Computed values

With WC, we obtain for tetragonal MnCo (P4/mmm) (-1% biaxial strain in the (110) plane) a Fermi-level density of states of 1.057 states/eV per atom, an average band velocity magnitude at EF of 3.656 10⁵ m/s, a spin polarisation of the electronic states near the Fermi level of 33.88 % and a highest spin magnetic moment among all atomic sites of 0.817 μ_B.